Calculated properties

[PBEsol] double perovskite LiBa₂ReO₆, (110) surface plane, 8.6 Å film: ionization potential = 5.7 eV
[PBE+D3(BJ)] cesium monoxide, (11-20)-oriented film, about 8 Å thick: ionization potential = 2.0 eV